| crystal | symmetry | case | functional | remark | result |
|---|---|---|---|---|---|
| clean rutile TiO2(110) | - | Si atom (in C3H9Si; bonded to 3 C, and to O of the surface) of the adsorbed product of the step SiMe3(NMe2) → SiMe3* + NMe2*, adsorbed at a surface density of 0.87 × 10¹⁴ per cm² | r2SCAN ΔSCF on r2SCAN+rVV10 geometries | not checked against measurements; the product may have lower forms | core-level Si 2p3/2 binding-energy shift (relative to Si bonded to N and 3 C in gaseous SiMe3(NMe2)) 0.50 eV; initial-state part of the Si 2p3/2 shift (relative to Si bonded to N and 3 C in gaseous SiMe3(NMe2)) 1.64 eV; final-state (screening) part of the Si 2p3/2 shift (relative to Si bonded to N and 3 C in gaseous SiMe3(NMe2)) -1.14 eV |
| TaN (tantalum nitride) | P-6m2 | structure type WC, tensile axis ∥ [10-11], other σij = 0 | r2SCAN | not checked against measurements | engineering tensile strain at the peak stress 11.7 % |
| LaRe2Si2 | Imma | r2SCAN-relaxed structure, a < b < c | LAK + Boltzmann transport with a constant mean free path | the same calculation in r2SCAN missed its lab check; so anisotropic that a polycrystal's value can lie far from the mean | apparent carrier density from the size of the mean Hall coefficient at 295 K 5.80 ×10²² cm⁻³; Hall mobility at 295 K per nm of mean free path 0.324 cm²/(V s) |
| BuOH adsorbed on amorphous Al2O3 with 7.2 OH per nm² | - | coverage 0.90 per nm², intact | r2SCAN+rVV10 | one small patch, and a learned potential made the glass; the surface is metastable, as it has a lower form | deformation energy of the surface 0.38 eV; deformation energy of the adsorbate 0.06 eV; interaction energy of the deformed adsorbate and surface -1.76 eV; nonlocal dispersion term of the adsorption energy -0.38 eV |
| thermal ALD of RuSi on Ru/Si-terminated CsCl-type RuSi(110) from RuF5, then SiH2I2 | - | doses: 10 Pa for 2 s then 100 Pa for 10 s, with 5 s purges | a mean-field microkinetic model on rev-vdW-DF2 (worse than guessing on published processes) | this model missed its lab check; some by-products' volatility is assumed; saturation is unsure, as dense layers rebuild the surface; by-products leave only because the model's crowding weakens their binding; self-limited growth, off the film's composition; the amount may depend on the film's assumed reach | net Ru growth per cycle (200 °C) 12 atoms/nm²; net Si growth per cycle (200 °C) 18 atoms/nm²; net Ru growth per cycle (300 °C) 10 atoms/nm²; net Si growth per cycle (300 °C) 15 atoms/nm²; net Ru growth per cycle (400 °C) 20 atoms/nm²; net Si growth per cycle (400 °C) 30 atoms/nm² |
| aqueous equilibrium [ReO3(OH)(H2O)] + Cl⁻ + H⁺ ⇌ [ReO3Cl(H2O)2] | - | - | ωB97M-V/SMD//B3LYP-D4 with 12 explicit outer waters plus a DLPNO-CCSD(T) correction found without them | not checked against measurements, and ωB97M-V/SMD's mean absolute error on binding constants is 1.8 log units; a species may have a lower form | log10 of the equilibrium constant at 25 °C -0.1 |
| H3PO4-promoted aqueous hydrolysis of the Si–H bond in a SiH(SiH3)2-H cluster representing silicon | - | 3 extra explicit H2O, [etchant] = 1 M, direct route, no adduct | r2SCAN-D4/SMD//B3LYP-D4 | this method missed its lab check; the change with temperature is unreliable | log10 of the Eyring rate per bond in s⁻¹ (80 °C, 1 mol/L of etchant) -5.7; log10 of the Eyring rate per bond in s⁻¹ (160 °C, 1 mol/L of etchant) -4.1 |
| short-circuited capacitor of tetragonal P4mm PbTiO3(001) with TiN(001) electrodes | - | 16 cation planes thick, ending in TiO2 below and PbO above, rock-salt TiN strained to fit the film, abrupt single-domain model, polarized away from the top interface, planes counted from the interface that the polarization points away from | r2SCAN+rVV10 | not checked against measurements; the electrode is strained by up to 8.1% | mean cation Bader charge in cation plane 13 1.42 e; mean cation Bader charge in cation plane 14 2.26 e; mean cation Bader charge in cation plane 15 1.44 e; mean cation Bader charge in cation plane 16 1.96 e |
| the gas-phase reaction Hf(CH3O)(MeCp)2(CH3) + cyclo[OSiH2OSiH2] → Hf(OSiH2OSiH2OCH3)(MeCp)2(CH3) | - | second reactant: a molecular model of a siloxane ring of two Si; surface modeled: silica | r2SCAN-D4//ωB97X-D3(BJ) | not checked against measurements | reaction enthalpy at 298 K -162.4 kJ/mol |
| an adlayer of NiCp on Ni-terminated δ-Ni2Si(100) (axes b < a < c) | - | 1.57 nm² cell | rev-vdW-DF2 | - | work function (5.7 per nm²) 4.30 eV; mean Bader charge per adsorbate (5.7 per nm²) -0.15 e |
| W(110) (clean surface) | - | reaction EtSH → SEt* + H* (by S-H scission; EtSH = ethanethiol), in-plane cell area 1.13 nm², pressure of the gas 10 Pa | transition-state theory on r2SCAN+rVV10 | this method missed its lab check on sticking probabilities; an upper limit; no saddle was found | log10 of the reaction probability per collision (250 °C) 0.0 |
| (0001) surface of AlN, three quarters of its topmost aluminum atoms capped by NH2 and the remainder by NH3, after exchanging 3.0 NH2 per square nanometer for fluorine | - | 1.00 nm^2 surface supercell | r2SCAN+rVV10 | the polar slab has an unscreened field | mean Bader charge before the modification (surface Al bonded to 1 F of the added atoms) 2.50 e; mean Bader charge after the modification (surface Al bonded to 1 F of the added atoms) 2.53 e; mean length of the intact back bonds to N before the modification (surface Al bonded to 1 F of the added atoms) 1.898 Å; mean length of the intact back bonds to N after the modification (surface Al bonded to 1 F of the added atoms) 1.880 Å |
| I-loss channel forming ZnF⁻ in DEA to gaseous ZnFI | - | - | CCSD(T)//ωB97X-D3(BJ) | not checked against measurements | thermochemical threshold energy at 0 K 1.33 eV |
| aqueous [Co(NO3)(H2O)5]⁺ | - | octahedral, quartet, ligand bound by 1 O; ligand, in any protonation state: nitrate | B3LYP-D4/C-PCM with 12 explicit outer waters | - | mean bond length from Co to the ligand's O 2.158 Å; mean bond length from Co to water 2.128 Å; number of hydrogen bonds donated to the outer waters 9; number of hydrogen bonds accepted from the outer waters 5 |
| reactant complex of the gas-phase reaction Si(CH3)2(N(CH3)2)2 + C6H5OH → Si(CH3)2(OC6H5)(N(CH3)2) + HN(CH3)2 | - | singlet; second reactant: a molecular model of a phenolic hydroxyl; surface modeled: an oxidised carbon mask, or a resist | ωB97M-V//ωB97X-D3(BJ) | not checked against measurements | enthalpy at 298 K relative to the separated reactants -39.6 kJ/mol |
| a-SiC:H with 42 at.% H (modeled as Si40C44H60) | - | one CO molecule | transition-state theory on r2SCAN on r2SCAN+rVV10 geometries | not checked against measurements; the glass is a bond-switching model; for the intact gas, which may also react with the glass; uncertain by an order of magnitude or more; a real film may be far more permeable; in some cells a lower path may be missing | log10 of the permeability in mol/(m s Pa) (dilute gas, 25 °C, median over 5 cells) -50.3; log10 of the permeability in mol/(m s Pa) (dilute gas, 200 °C, median over 5 cells) -37.5; log10 of the permeability in mol/(m s Pa) (dilute gas, 400 °C, median over 5 cells) -31.0 |
| Ni on Mo's site in free-standing monolayer 2H-MoS2 | - | - | HSE06 | such values missed their lab check | transition level above valence band (-1/-2) 2.58 eV; transition level below conduction band (-1/-2) -0.35 eV; transition level relative to the vacuum level (-1/-2) -3.80 eV |
| O(2×2)/Ru(0001) surface with hcp-site O at 1/4 ML coverage | - | O atom (in C5CrO5; bonded to C; one of 3 alike) of reacted Cr(CO)6 (split into C5CrO5 (on Ru) and CO (on Ru)), adsorbed at a surface density of 0.99 × 10¹⁴ per cm² | RPBE ΔSCF on r2SCAN+rVV10 geometries | its lab check passed, but had no case like this; other products may be lower | core-level O 1s binding energy (from the Fermi level, calibrated to one measured line) 532.30 eV |
| pristine TiN(100) | - | reaction GaMe3 → C3H8Ga* + H* (by C-H scission, on the surface's metal atoms; GaMe3 = trimethylgallium), simulation cell cross-section 1.16 nm² | optB88-vdW//r2SCAN+rVV10 | not checked against measurements | reaction energy (from the separated reactants to the adsorbed products) -0.27 eV |
| AlEt3 adsorbed on bare rutile SnO2(110) | - | coverage 0.78 per nm², reacted: split into AlC2H5 (on O) and C4H10 (unbound), 2 Al-C bonds opened and 1 C-C bond formed | r2SCAN+rVV10 | not checked against measurements; electrons probably enter the slab's conduction band, so it's sensitive to the cell and method; depends on the slab's thickness; counts from the monomer, though the vapour can be largely dimers; other products may be lower | reactive adsorption energy from the gas (negative if exothermic) -4.64 eV |
| a-In–Ga–Zn–O with cation ratio In:Ga:Zn = 1:1:2 | - | O atom (bonded to 1 In and 3 Zn; 3.87 Å from the defect) at interstitial H (charge -1; as a hydroxyl; nearest metals Zn at 2.6 Å, Zn at 2.6 Å, Ga at 2.6 Å, Ga at 2.6 Å and In at 2.9 Å) | r2SCAN | such values missed their lab check; a learned potential made the glass; metals trap two of the electrons, and in HSE06 such forms are almost never as stable as charge +1; includes a lasting rearrangement of the glass | quadrupole coupling C_Q of ¹⁷O -3.47 MHz; field-gradient asymmetry η 0.56 |
| the first transition state in the aqueous cleavage of the Si-O bond of Si(CH3)(OH)2-OSiH3 (a cluster model of a low-k organosilicate) by H3PO4 | - | 3 further explicit waters, etchant at 1 mol/L, associative path; at this point: Si-O forms | ωB97M-V/SMD//B3LYP-D4 | - | Si-O Wiberg bond order (bond to the leaving group) 0.65; intrinsic atomic orbital charge on the central Si 1.80 e; intrinsic atomic orbital charge on the leaving O -1.03 e; Si-O Wiberg bond order (forming bond) 0.21 |
| PH3 on Ir(111) precovered with 0.25 ML O in fcc sites, (2×2) cell | - | non-dissociative adsorption, θ = 0.98 nm⁻² | vdW-DF2 | at best metastable, as a reacted form is lower in r2SCAN+rVV10 | shortest bond from adsorbate P to surface Ir 2.31 Å |
| gaseous Si(NMe2)(OMe)3 | - | name: (dimethylamino)trimethoxysilane | ωB97M-V without VV10//ωB97X-D3(BJ) | - | dipole moment 0.89 D |
| a-In–Ga–Zn–O with cation ratio In:Ga:Zn = 2:1:1 | - | Zn atom (bonded to 5 O; 3.10 Å from the defect) at interstitial H (charge -1; as H on metal; nearest metals Zn at 1.7 Å, In at 1.9 Å, In at 2.6 Å, Zn at 2.7 Å and In at 3.0 Å) | LAK on r2SCAN geometries | such values missed their lab check; a learned potential made the glass; usually not the lowest form at this charge | quadrupole coupling C_Q of ⁶⁷Zn 24.3 MHz |
| gas-phase electron-impact dissociative ionization e + ZrF2Cl2 → ZrFCl2⁺ + F + 2e | - | - | PBE0-D3(BJ)//ωB97X-D3(BJ) | not checked against measurements | thermochemical threshold energy at 0 K 14.30 eV |
| gas-phase reaction Hf(iPr)Cl3 → HfHCl3 + propene | - | - | transition-state theory on PBE0-D3(BJ) | not checked against measurements; the saddle lies below the separated products | log10 of the high-pressure rate constant in s⁻¹ (200 °C) -1.6; log10 of the high-pressure rate constant in s⁻¹ (300 °C) 0.9; log10 of the high-pressure rate constant in s⁻¹ (400 °C) 2.7 |
| isolated neutral Mo–I atom pair | - | spin-polarized (unrestricted), lowest state found | scalar-relativistic PBE0 | unlike r2SCAN's | net number of unpaired spins (1.6 Å apart) 3 |
| InCp adsorbed on hydroxylated wurtzite ZnO(0001), with 5.6 bridging OH per nm² | - | non-dissociative adsorption, θ = 0.92 nm⁻² | r2SCAN+rVV10 | partly dissociated, with a bond stretched by over 18%; the slab has an unscreened polarization field; a bond of the surface opens | net Bader charge on the adsorbate 0.44 e; vacuum level shift on adsorption 1.36 eV |
| α-cristobalite SiO2(101) with 4.9 single silanols per nm² | - | C atom (in C9H23HfN3; bonded to H, N and C) of the adsorbed product of the step O-Hf(NEtMe)3* + H → O-Hf(NEtMe)2(NMeCHMe)* + H2 (earlier: Hf(NEtMe)4 binds at O-H and loses NEtMe as HNEtMe), coverage 0.61 per nm² | r2SCAN on r2SCAN+rVV10 geometries | the product may have lower forms | Bader charge of C (ground state) 0.40 e; Bader charge of C (with the core hole, counting its charge) -0.62 e; local spin moment of C (ground state) 0.37 μB; local spin moment of C (with the core hole) 0.30 μB; adsorbate's gain of Bader electrons with the core hole (which overstates the charge transfer) 0.11 |
| reaction HCl + Nb(O)(OH)2(ONb(O)(OH)2) → Nb(O)Cl(OH)2 + Nb(O)(OH)3 in aqueous solution | - | pure water as a continuum only, non-dissociated solutes at 1 mol/L | r2SCAN-D4/SMD//B3LYP-D4 | checked against only a few measurements | Gibbs energy of reaction at 25 °C -19.0 kJ/mol |
| bare Si(001)-2×1 surface | - | reaction PH3(g) → PH2* + H* (dissociative adsorption; PH2 goes to the Si atom and H to the As atom) at the two atoms of one dimer (bare Si and bare As), periodic surface cell, 2.36 nm² | transition-state theory on rev-vdW-DF2//r2SCAN+rVV10 | r2SCAN+rVV10 missed its lab check on barriers; a higher saddle may lie on the way | log10 of the rate of crossing the barrier in s⁻¹ (from the gas at 1 Torr, per free site, 400 °C) 1.8; log10 of the rate of crossing the barrier in s⁻¹ (from the gas at 1 Torr, per free site, 600 °C) 1.9; log10 of the rate of crossing the barrier in s⁻¹ (from the gas at 1 Torr, per free site, 800 °C) 2.1; log10 of the rate of crossing the barrier in s⁻¹ (from the gas at 1 Torr, per free site, 1000 °C) 2.3 |